First-principles data

B19 PtV by DFT-HSE06 (remark: doubtful: it includes the strain energy of another functional's geometry) → E_f -0.6 eV per atom
Ga₆Pd₂Ni₂Ca (Amm2) by DFT-PBEsol → E_f -0.5 eV per atom
RbTeS₂ (P1) by DFT-HSE06 → computed energy band gap 2.1 eV
(100)-oriented Zn₃Sr₂As₂O₂ surface (I4/mmm), 6.1 Å film by DFT-r2SCAN → surface energy 1.0 J m⁻²
Al₄CuRh₃ (Pmmm) by r2SCAN+D3(BJ)-ATM → density of states within about 0.4 eV of the Fermi energy 0.343 states/eV per atom
(100)-oriented Hg₂Cd₃S₄Se surface (I-4m2), 6.3 Å film by DFT-HSE06 → ionization energy 5.9 eV
InPd₁₄Zr (P4/mmm), neutral point defect V_Pd (site 1 of 5), 32-atom cell by DFT-r2SCAN → density of states within about 0.4 eV of the Fermi energy 0.989 states/eV per atom
(010)-oriented LiCNS surface (Pnma), 3.6 Å film by N12-SX → ionization energy 7.2 eV